First-principles data

Formula & Symmetry & System & Functional & Remark & Result \\
\hline
V2Nb2CN3 & Imm2, No. 44 & uniaxially strained by -3% along [001] & r2SCAN & - & electronic DOS in a window of about ±0.2 eV centered on the Fermi energy 0.473 states/eV per atom; elastic strain energy 13.00 meV/atom; tension-positive uniaxial stress -14.04 GPa \\
NbZrBa2O6 & P4/mmm, No. 123 & - & PBE & - & electronic DOS in a window of about ±0.2 eV centered on the Fermi energy 0.203 states/eV per atom \\
Cu5Ir3 & Cmm2, No. 35 & - & r2SCAN+rVV10 & - & electronic DOS in a window of about ±0.2 eV centered on the Fermi energy 0.661 states/eV per atom \\
In4NAsSb2 & R3m, No. 160 & - & r2SCAN & - & electronic DOS in a window of about ±0.2 eV centered on the Fermi energy 0.176 states/eV per atom \\
SiGe & I-4m2, No. 119 & lattice parameters set to SiSn values & rSCAN & - & electronic DOS in a window of about ±0.2 eV centered on the Fermi energy 0.427 states/eV per atom \\
nitinol austenite & - & - & PBEsol & - & electronic DOS in a window of about ±0.2 eV centered on the Fermi energy 1.374 states/eV per atom; avg. Fermi velocity v_F 3.453 10⁵ m/s \\
BiFeSrBaO6 & F-43m, No. 216 & - & WC & doubtful & electronic DOS in a window of about ±0.2 eV centered on the Fermi energy 0.151 states/eV per atom; spin polarization ratio near the Fermi energy -80.29 % \\
niobium nitride & Fm-3m, No. 225 & - & PBE & - & electronic DOS in a window of about ±0.2 eV centered on the Fermi energy 0.439 states/eV per atom; avg. Fermi velocity v_F 8.734 10⁵ m/s \\